O$_5$Ti$_3$ (C2/m) was studied in r²SCAN, where its largest atomic moment equals 0.23 μB, its magnetisation equals 0.00 T, its size of the spin polarisation at Fermi level equals 0.00 % and its lead of parallel spins over the best other order equals -4 meV per magnetic atom.
AuCa$_3$Sn$_3$ (C2/m) was studied in r²SCAN, where its net magnetic moment equals 0.00 μB per atom.
Within r²SCAN, CuF$_5$Rb (P4/mmm) is found to have a density of 3.53 g/cm³, an energy above competing phases of 21 meV/atom and a cohesive energy of 3.17 eV/atom.
Ba3SrNb2O9 (P63/m) was studied in HSE06, where its computed least direct gap equals 5.34 eV, its computed band gap with spin-orbit coupling equals 5.31 eV, its density equals 5.57 g/cm³ and its energy above competing phases equals -24 meV/atom.